| compound | system | theory | remark | result |
|---|---|---|---|---|
| (111)-oriented silicon in which every top surface atom carries one H atom | etch step (*Si)3Si• + CH3F(g) → (*Si)3SiF + CH3(g) (the dangling bond taking F from CH3F), in-plane cell area of 1.15 nm² | RPBE//r2SCAN+rVV10 | r2SCAN+rVV10 missed its lab check on barriers; semilocal DFT tends to lower or remove radicals' barriers | activation barrier (from the adsorbed state) 0.67 eV; transition-state energy (relative to the separated reactants) 0.77 eV; reverse barrier (from the adsorbed products) 1.49 eV; overall barrier (largest rise from any state to a later one, desorption included) 0.77 eV |
| amorphous Al2O3 surface bearing 7.2 OH groups per nm² | reaction tBuCOOH → O2CtBu* + H* (by O-H scission; tBuCOOH = pivalic acid), supercell area of 1.11 nm² | r2SCAN+rVV10 | this method missed its lab check on barriers; includes a surface proton's move; one patch of a glass that a learned potential made; the slab has a lower form | activation barrier (from the adsorbed state) 0.34 eV |